DFT results

compound & space group & system & functional & remark & work function φ [eV] \\
\hline
NiCu2Al & I-4m2 & (100) surface, 9.1 Å film & HSE & - & 4.44 \\
Au$_{8}$Ag$_{3}$ & - & (100)-oriented film, thickness ≈ 13 Å, indexed as {510} in the underlying cubic cell, Hg substituted for the outermost Au & WC & - & 4.13 \\
Mo$_{3}$Cr & P4/mmm, tetragonal & (110) surface plane, film thickness 8.7 Å & HSE & - & 4.67 \\
Ti$_{2}$NSb & P6$_{3}$/mmc, hexagonal & (11-20) surface plane, film thickness 8.0 Å & GGA-PBEsol & - & 3.92 \\
Ag$_{5}$Al$_{3}$ & - & (100)-oriented film, ~9 Å thick ({103} of the parent tetragonal lattice), outermost Ag replaced by Cu & r²SCAN & - & 4.41 \\
BaYIn2 & P4/mmm & (110) surface, 8.3 Å film & r2SCAN+SOC & - & 3.07 \\
NbS$_{2}$ & R-3m, rhombohedral & 2D slab, layer number N = 1 & r2SCAN+D3(BJ) & - & 5.39 \\
Mo$_{2}$S$_{2}$SeTe & - & iodine substituting for sulfur (site 1 of 2) in a sheet, 1/12 substitution & r²SCAN & doubtful & 3.69 \\
Sc$_{2}$MoGa$_{5}$ & I4mm, tetragonal & (100) surface plane, film thickness 12.3 Å & GGA-PBEsol & - & 4.41 \\
TaTe2 & - & V substituting for Ta in a sheet, 1 in 12 & GGA-PBEsol & - & 4.96 \\
Sn$_{2}$Ge$_{2}$S$_{3}$Se$_{5}$ & - & indium substituting for germanium (next to 2 S and 4 Se) in a sheet, 1/4 substitution & r2SCAN+rVV10 & doubtful & 6.45 \\
Ca5PdAu4 & - & (110) film, about 8 Å thick & optPBE-vdW & - & 3.10 \\
TaMo$_{6}$ & R-3m, rhombohedral & (10-11) surface plane, film thickness 7.6 Å & LDA & - & 3.87 \\
AgZn$_{4}$ & C2/m, monoclinic & (001) surface plane, film thickness 11.0 Å & r²SCAN & - & 4.16 \\
Zn$_{4}$Al$_{3}$ & P6$_{3}$/m, hexagonal & (0001) surface plane, film thickness 6.9 Å & r²SCAN & - & 4.20 \\
Nb$_{2}$GaC MAX phase & P6$_{3}$/mmc, hexagonal & (11-20) surface plane, film thickness 4.7 Å & HSE & - & 3.61 \\
MnFe$_{3}$CoNi & P4mm, tetragonal & (110) surface plane, film thickness 6.9 Å & HSEsol & doubtful & 4.56 \\
La$_{2}$IrRhB$_{2}$N$_{2}$ & P-4m2, tetragonal & (001) surface plane, film thickness 22.5 Å & GGA-PBEsol & - & 2.09 \\
CaLa & - & (110) film, about 10 Å thick ({100} on the underlying cubic axes), with Ba for the outermost Ca & r²SCAN & - & 2.46 \\
SrPt$_{4}$Ga$_{2}$ & P4$_{2}$/mnm, tetragonal & (001) surface plane, film thickness 8.0 Å & r2SCAN+SOC & - & 4.19 \\
Sc$_{3}$ZnGa$_{3}$Ge$_{2}$ & P-62m, hexagonal & (10-10) surface plane, film thickness 11.8 Å & r²SCAN & - & 3.40 \\
Mg$_{2}$Ni$_{3}$As & P6$_{3}$/mmc, hexagonal & (10-10) surface plane, film thickness 12.9 Å & HSE & - & 3.94 \\
ScAgZnAl & F-43m, cubic & (110) surface plane, film thickness 4.5 Å & HSE & - & 4.08 \\
TiTaW$_{2}$ & Imm2, orthorhombic & (010) surface plane, film thickness 9.0 Å & WC & - & 4.77 \\